With r²SCAN, we obtain for Li8CdTl3 in Cm a magnetization M of 0.00 μB/atom.
Calculations on Li₁₁FeW₇O₂₈ in Cm, no. 8 with r²SCAN+U yield a magnetization M of 0.00 μB/atom.